Within HSE06, a two-dimensional (2D) nanosheet of ScBiSe$_{2}$Te (parallel bilayer, Te over a deeper Se site of the adjacent layer) (remark: doubtful: the step to a band edge, which was taken from another method's bands, may not hold here) is found to have an electron affinity of 6.24 eV.

monoclinic AlGaNP in Pm (superlattice with 1/1 periodicity) was studied in GGA-PBEsol, where its calculated energy band gap equals 0.00 eV.

Within EAM (force field), tetragonal Co$_{2}$NiPtCu$_{4}$ in P4mm (superlattice with 1/1 periodicity) is found to have a stiffness matrix element C44 of 86.74 GPa, an isotropic Poisson ratio (VRH) of 0.324, an isotropic aggregate V$_{P}$ of 4.372 km s⁻¹, a polycrystalline transverse sound velocity of 2.232 km s⁻¹ and a θ$_{D}$ from elastic constants of 327.0 K.

Within HSE03, orthorhombic HfSiO$_{4}$ in Cmmm is found to have a calculated energy band gap of 3.12 eV. In the lab, HfSiO4 (amorphous) shows a band gap of 6.0 eV.